Task: estimate the HSE06 result for RuMoV2 [#123].
Answer: electronic DOS in a window of about ±0.2 eV centered on the Fermi energy 0.314 states/eV per atom and mean Fermi velocity ⟨vF⟩ 5.351 10⁵ m/s

Task: estimate the vdW-DF2 result for CuGe2As3 [#44].
Answer: electronic DOS in a window of about ±0.2 eV centered on the Fermi energy 0.188 states/eV per atom

Task: estimate the rVV10 result for tungsten mononitride (WN) [#189] (constrained to the TaN lattice).
Answer: electronic DOS in a window of about ±0.2 eV centered on the Fermi energy 0.954 states/eV per atom

Task: estimate the r2SCAN+SOC result for B1 titanium(IV) carbide.
Answer: electronic DOS in a window of about ±0.2 eV centered on the Fermi energy 0.127 states/eV per atom

Q: What does LDA give for MoNb4Ta [#65] (uniaxially strained by -1% along [100])?
A: The electronic DOS in a window of about ±0.2 eV centered on the Fermi energy is 1.214 states/eV per atom.

Task: estimate the PBEsol result for Cu2GaSi [P4/mmm].
Answer: electronic DOS in a window of about ±0.2 eV centered on the Fermi energy 0.340 states/eV per atom, direction-averaged Drude plasma frequency 9.242 eV, Drude plasma frequency for light polarized in the basal plane 9.686 eV, ωp ∥ c 8.283 eV, ρ × λ (directional average) 6.772 10⁻¹⁶ Ω m² and resistivity–mean free path product in the basal plane 6.104 10⁻¹⁶ Ω m²

Q: What does LDA give for LaRu2Si2N [I4/mmm]?
A: The electronic DOS in a window of about ±0.2 eV centered on the Fermi energy is 0.290 states/eV per atom.

Q: What does PBEsol give for CuAl2 [#47]?
A: The electronic DOS in a window of about ±0.2 eV centered on the Fermi energy is 0.306 states/eV per atom, the direction-averaged Drude plasma frequency is 8.668 eV and the ρ × λ (directional average) is 8.013 10⁻¹⁶ Ω m².

Q: What does HISS+SOC give for Ti4PAsBiSb [#10] (ε_biax = -3% in the (001) plane)?
A: The electronic DOS in a window of about ±0.2 eV centered on the Fermi energy is 0.386 states/eV per atom, the strain energy Es is 20.39 meV/atom and the average in-plane normal stress (+ tensile, − compressive) is -5.771 GPa.

Q: What does WC give for Cu3TaTi4 [#123]?
A: The electronic DOS in a window of about ±0.2 eV centered on the Fermi energy is 1.377 states/eV per atom.

Task: estimate the PBEsol result for discandium carbide (Sc2C) [#194].
Answer: electronic DOS in a window of about ±0.2 eV centered on the Fermi energy 0.905 states/eV per atom, direction-averaged Drude plasma frequency 2.325 eV, Drude plasma frequency for light polarized in the basal plane 2.779 eV, ωp ∥ c 0.875 eV, ρ × λ (directional average) 17.64 10⁻¹⁶ Ω m² and resistivity–mean free path product in the basal plane 12.30 10⁻¹⁶ Ω m²

Task: estimate the LDA result for HfY2LaO [#123].
Answer: electronic DOS in a window of about ±0.2 eV centered on the Fermi energy 0.921 states/eV per atom